Simulation summary

compound, case, functional, remark, log10 of the prefactor of the reaction from the adsorbed state in s⁻¹ at 400 °C, log10[k(400 °C)/s⁻¹] for the adsorbed precursor state reacting
amorphous SiO2 surface with an OH density of 4.1 nm⁻², "reaction [C2H3O2]* + WCl5 → Cl* + [C2H3O2]WCl4 at a full inhibitor layer of acetic acid (bound by AcOH + OH* → C2H3O2* + H2O; 3.4 per nm²), less one molecule per cell,, surface cell area 1.45 nm², p = 10 Pa", transition-state theory on r2SCAN+rVV10, not checked against measurements; an unconfirmed saddle; one patch of a glass that a learned potential made; the slab has a lower form; with estimated vibrations, 13.2, -0.2